Simulation summary

DFT-PBEsol gives ScVSn2 in Pmn21 (spins ferromagnetic) a lattice constant a of 4.242 Å, a cell parameter along the b axis of 7.078 Å, a cell parameter along the c axis of 5.477 Å, a calculated density of 6.731 g cm⁻³ and an average distance from each atom to its closest neighbor of 2.754 Å.

GFN1-xTB (tight binding) predicts that ordered Ge0.5Si2.5N4 in R-3m, No. 166 (+0.75% biaxial strain in the (0001) plane) has a calculated minimum direct band gap of 2.068 eV.

HSE06@PBE gives ordered MgSe0.25Te0.75 in P-4m2, No. 115 a calculated minimum direct band gap of 2.992 eV.

PET-OMat-S (machine-learned potential) gives TaSiC2 in P63mc, No. 186 a B0 of 192 GPa.